First-principles data

compound, system, functional, remark, "log10 of the net rate per site in s⁻¹ at 150 °C, for this reaction in the absence of competing ones", "log10 of the net rate per site in s⁻¹ at 250 °C, for this reaction in the absence of competing ones", "log10 of the net rate per site in s⁻¹ at 350 °C, for this reaction in the absence of competing ones", "log10 of the net rate per site in s⁻¹ at 450 °C, for this reaction in the absence of competing ones"
"disordered RuO2 layer on Ru(0001), with 3.8 OH per nm² (a model of ruthenium's native oxide)", "reaction SiMe2(NMe2)2 → SiMe2(NMe2)* + NMe2* (SiMe2(NMe2)2 = bis(dimethylamino)dimethylsilane), 10 Pa gas pressure, 1.57 nm² cell", transition-state theory on optB88-vdW//r2SCAN+rVV10, r2SCAN+rVV10 missed its lab check on sticking probabilities; includes a change of the surface's moments; includes a rearrangement of the surface; its electronic state is in doubt; one patch of a glass that a learned potential made; with estimated vibrations, -0.4, 0.2, -0.2, -0.6